Computed values

HISS run on RhPb2 in No. 140 finished: lowest zone-center optical phonon frequency (negative if imaginary) = 67.00 cm-1
HSE06 run on NbZr2C in No. 63, +3% (010) biaxial strain, out-of-plane dimension fixed finished: calculated Eg = 0.00 eV
WC run on Au2CdI4 in I-42m finished: harmonic average of the effective mass of holes over crystal directions = 0.378 m0
HSE06 run on PtNi2Al in No. 119 (remark: doubtful) finished: mean atomic volume = 12.7 Å3/atom
PBEsol run on NaSrGaF6 in No. 149 finished: C33 = 70.76 GPa, C44 = 36.62 GPa, Poisson's ratio (Voigt–Reuss–Hill average) = 0.308, longitudinal wave speed cL in a polycrystal = 4.938 km/s, transverse elastic wave velocity in the polycrystal = 2.599 km/s, θD from elastic constants = 354.4 K
r²SCAN+rVV10 run on NbMoS4 in No. 38 finished: near-Fermi-level density of states (DOS, window half-width ≈ 0.2 eV) = 0.443 states/eV per atom
HSE06 run on CdIrF6 in No. 148 finished: maximum local spin moment = 0.632 Bohr magnetons
PBEsol run on TaNb3Ti2C3 in No. 156 finished: lowest zone-center optical phonon frequency (negative if imaginary) = -63.70 cm-1